DFT-HSE06 run on Cu hopping along O-Si⁴⁺-O in amorphous SiO2, model B (around 55: Si-O-Si 130° and 135°) with charge +1 finished: ΔE of the hop = 0.824 eV, energy barrier for the hop = 0.824 eV
PET-MAD (a learned potential) run on Al diffusing in amorphous SiO₂ by the O-Si⁴⁺-O pathway (model B, site 27, Si-O-Si bond angles of 128° and 129°) finished: ΔE of the hop = 0.307 eV, energy barrier for the hop = 0.954 eV
PET-MAD (a learned potential) run on B hopping along Si¹⁺-O-Si²⁺ at a rough Si(001)/SiO2 interface (across 19: Si-O-Si 146°) at +6.0% strain finished: ΔE of the hop = 0.0901 eV, energy barrier for the hop = 0.931 eV
HSE06 (VASP, on a learned potential's structure) run on P migration along Si³⁺-O-Si⁴⁺ at the Si(110)/SiO₂ interface under +4.4% strain (model A, across site 19, Si-O-Si angle 143°) finished: ΔE of the hop = 0.0637 eV, energy barrier for the hop = 1.14 eV
PET-MAD (a learned potential) run on N hopping along NH(for O)-Si⁴⁺-O at a Si(110)/SiO2 interface, model A (around 19: Si-O-Si 139° and 147°) at -1.2% strain finished: ΔE of the hop = 0.998 eV, energy barrier for the hop = 1.81 eV
PET-MAD (a learned potential) run on single C hop via Si⁰-Si²⁺-O (Si(001)/SiO₂ interface, model A, entry no. 40, r(Si-Si) = 2.36 Å, θ(Si-O-Si) = 144°, strain ε = +0.6%) finished: ΔE of the hop = 2.78 eV, energy barrier for the hop = 3.68 eV
r²SCAN (VASP, on a learned potential's structure) run on P hopping along O-Si⁴⁺-NH(for O) at a Si(111)/SiO2 interface, model A (around 37: Si-O-Si 159° and 132°) finished: ΔE of the hop = 0.667 eV, energy barrier for the hop = 3.73 eV
PET-MAD (a learned potential) run on O–Si(IV)–O hopping pathway for xenon at the interface between Si(001) and SiO₂ (structure B, around site no. 21, Si–O–Si bridges of 150° and 141°) finished: ΔE of the hop = -0.725 eV, energy barrier for the hop = 5.27 eV
PET-MAD (a learned potential) run on Ga hop at Si(110)/SiO₂ (interface model A, ε = +1.0%, q = +1, path Ge→O→Si⁴⁺, Ge in place of Si³⁺, across site 1, θ(Si-O-Si) = 125°) finished: ΔE of the hop = 1.34 eV, energy barrier for the hop = 1.46 eV
r²SCAN (VASP, relaxed) run on Li diffusion step along Si⁰–Si²⁺–O for entry 12 of Si(001)–SiO₂ interface model A (Si–Si separation of 2.33 Å, Si–O–Si angle of 138 degrees) finished: ΔE of the hop = -0.954 eV, energy barrier for the hop = 0.242 eV
PET-MAD (a learned potential) run on S hopping along Si⁴⁺-O-Al(for Si⁴⁺) in amorphous SiO2, model B (across 1: Si-O-Si 114°) at -2.1% strain with charge -1 finished: ΔE of the hop = -0.0818 eV, energy barrier for the hop = 1.07 eV
PET-MAD (a learned potential) run on elementary diffusion step of thallium along O–Si(IV)–O at the SiO₂/Si(001) interface with +5.5% applied strain (model A, around site 30, Si–O–Si bridge angles 161° and 154°) finished: ΔE of the hop = 0.0594 eV, energy barrier for the hop = 0.25 eV
PET-MAD (a learned potential) run on Te migration along the Si²⁺–O–Si³⁺ bridge at the Si(110)/SiO₂ interface (model C, across site 28, Si–O–Si angle 144°) under a strain of -0.1% finished: ΔE of the hop = 0.585 eV, energy barrier for the hop = 0.997 eV
PET-MAD (a learned potential) run on As migration along the O–Sn–O path (Sn substituting for Si⁴⁺) at the Si(001)/SiO₂ interface (model A, around site 32, Si–O–Si angles of 167° and 165°) finished: ΔE of the hop = -0.0728 eV, energy barrier for the hop = 0.245 eV
PET-MAD (a learned potential) run on nitrogen diffusing along the Si²⁺–O–Si³⁺ bridge (across site 31, ∠Si–O–Si = 172°) at a rough Si(001)/SiO₂ interface strained by +6.0% finished: ΔE of the hop = 1.12 eV, energy barrier for the hop = 1.31 eV
PET-MAD (a learned potential) run on oxygen diffusion along O–Si⁴⁺–O around site 1 in model A of the Si(001)/SiO₂ interface (Si–O–Si bond angles of 118° and 132°) finished: ΔE of the hop = -0.394 eV, energy barrier for the hop = 0.374 eV
PET-MAD (a learned potential) run on Ga hopping along O-Y(for Si⁴⁺)-O at a Si(110)/SiO2 interface, model C (around 2: Si-O-Si 123° and 140°) at +4.2% strain finished: ΔE of the hop = 0.130 eV, energy barrier for the hop = 0.183 eV
HSE06 (CP2K, on relaxed structures, mesh: 1) run on Si migration along O-Si⁴⁺-O at the Si(001)/SiO₂ interface under +0.7% strain (model A, around site 28, Si-O-Si angles 148° and 148°) finished: ΔE of the hop = -0.321 eV, energy barrier for the hop = 1.72 eV
PET-MAD (a learned potential) run on C hopping along Si⁰-Sn(for Si³⁺)-O at a Si(110)/SiO2 interface, model D (entry 7: Si-Si 2.23 Å, Si-O-Si 127°) finished: ΔE of the hop = 2.94 eV, energy barrier for the hop = 3.99 eV
DFT-HSE06 run on Se hopping along O-Si⁴⁺-O in amorphous SiO2, model B (around 47: Si-O-Si 129° and 137°) at -2.1% strain finished: ΔE of the hop = 1.07 eV, energy barrier for the hop = 1.44 eV
r²SCAN (VASP, on a learned potential's structure) run on Ge diffusion step along Si⁰–Si²⁺–O for entry 3 of Si(001)–SiO₂ interface model A (Si–Si separation of 2.40 Å, Si–O–Si angle of 126 degrees) finished: ΔE of the hop = 0.162 eV, energy barrier for the hop = 0.789 eV
PET-MAD (a learned potential) run on C hopping along CH2(for O)-Si⁴⁺-CH2(for O) at a Si(110)/SiO2 interface, model D (around 25: Si-O-Si 141° and 127°) finished: ΔE of the hop = 0.853 eV, energy barrier for the hop = 3.98 eV
PET-MAD (a learned potential) run on atom of sulfur moving across linkage 29 (Si²⁺-O-Si⁴⁺, bond angle of 171 degrees) in model A of the interface between Si(001) and SiO₂ finished: ΔE of the hop = 0.364 eV, energy barrier for the hop = 0.766 eV
PET-MAD (a learned potential) run on Pd hopping along O-Si⁴⁺-O in amorphous SiO2, model A (around 79: Si-O-Si 137° and 138°) finished: ΔE of the hop = 0.159 eV, energy barrier for the hop = 0.166 eV
HSE06 (CP2K, on relaxed structures) run on H hopping along O-Si⁴⁺-O in amorphous SiO2, model A (around 12: Si-O-Si 123° and 154°) with charge +1 finished: ΔE of the hop = -0.0989 eV, energy barrier for the hop = 1.53 eV
PET-MAD (a learned potential) run on Be migration along the Si⁰-Si³⁺-O pathway at the Si(111)/SiO₂ interface (model E, entry 33, Si-Si bond length 2.43 Å, Si-O-Si bond angle 131°) finished: ΔE of the hop = -1.78 eV, energy barrier for the hop = 0.0322 eV
r²SCAN (CP2K, on a learned potential's structure) run on cesium moving from the NH-substituted O site past Si⁴⁺ to O in non-crystalline SiO₂ (model A, Si–O–Si angles of 154° and 141° around site 116) finished: ΔE of the hop = 1.34 eV, energy barrier for the hop = 4.34 eV
PET-MAD (a learned potential) run on Na hopping along Si⁰-Si²⁺-O at a Si(001)/SiO2 interface, model A (entry 11: Si-Si 2.33 Å, Si-O-Si 138°) finished: ΔE of the hop = -0.896 eV, energy barrier for the hop = 0.32 eV
PET-MAD (a learned potential) run on Si(0)-Si(+2)-CH₂ diffusion step of P at the (111)-oriented Si/SiO₂ interface (CH₂ instead of O, structural model A, entry no. 60, 2.39 Å Si-Si bond, 147° Si-O-Si angle) with -3.1% strain applied finished: ΔE of the hop = 0.953 eV, energy barrier for the hop = 1.10 eV
HSE06 (CP2K, on a learned potential's structure) run on N hop CH₂ (O site) → Si⁴⁺ → CH₂ (O site) at SiO₂/Si(110) (model A, around site 42, Si-O-Si = 164° and 121°, ε = -1.2%) finished: ΔE of the hop = 0.145 eV, energy barrier for the hop = 3.96 eV
PET-MAD (a learned potential) run on Be hopping along O-Ge(for Si⁴⁺)-O at a Si(110)/SiO2 interface, model B (around 23: Si-O-Si 139° and 128°) finished: ΔE of the hop = -0.714 eV, energy barrier for the hop = 0.545 eV
PET-MAD (a learned potential) run on Pb diffusion via the Si²⁺-O-Si⁴⁺ pathway (across 15, ∠Si-O-Si = 142°) at the rough SiO₂/Si(001) interface finished: ΔE of the hop = 0.797 eV, energy barrier for the hop = 1.33 eV